Computed values

Within r2SCAN+rVV10, H2S adsorbed on the hydroxylated monoclinic ZrO2 (-111) surface (4.5 bridging OH/nm²) (adsorbed without dissociation, 0.75/nm²) (remark: at best metastable, as a reacted form is lower in r2SCAN+rVV10) is found to have a shortest adsorbate–surface S–Zr distance of 2.92 Å, a minimum H-bond length, adsorbate S-H···O (H···acceptor distance) of 1.97 Å and a largest Δd(S-H) on adsorption of 0.021 Å.